Computed values

Task: estimate the r2SCAN+U result for TlFeO(CO3) (Pbca).
Answer: density 5.76 g/cm³ and energy above competing phases 41 meV/atom

Q: What does r2SCAN+U give for ZnCoO2 (Pna21)?
A: The largest atomic moment is 2.47 μB, the magnetisation is 0.00 T and the lead of parallel spins over the best other order is -27 meV per magnetic atom.

Task: estimate the PBEsol+DMFT at 600 K with a fixed double counting result for orthorhombic Ga<sub>4</sub>PdCr<sub>6</sub> (Cmc2<sub>1</sub>, No. 36).
Answer: magnetic ions' share of the states at the poorer edge of the gap by DMFT, taken as 0 if there is no gap or a wide band sets it 0.00 %

Q: What does DFT-r2SCAN give for cubic Be<sub>4</sub>Ni<sub>3</sub>Co (Im-3m, No. 229)?
A: The shear modulus is 140 GPa and the Young's modulus is 343 GPa.

Task: estimate the r2SCAN+rVV10 result for rhombohedral Y<sub>2</sub>CaK<sub>2</sub>Te<sub>5</sub> (R3m, No. 160).
Answer: formation energy -1.68 eV per atom

Task: estimate the DFT-r2SCAN result for orthorhombic AgCs<sub>3</sub>I<sub>2</sub>(010) (Cmcm, No. 63).
Answer: work function 1.83 eV

Task: estimate the DFT-r2SCAN result for orthorhombic MnSi<sub>2</sub> (Fddd, No. 70).
Answer: volume 11.6 Å³ per atom

Q: What does DFT-r2SCAN give for rhombohedral Mg<sub>2</sub>PbO<sub>4</sub> (R3m, No. 160)?
A: The shear modulus is 56 GPa and the Young's modulus is 148 GPa.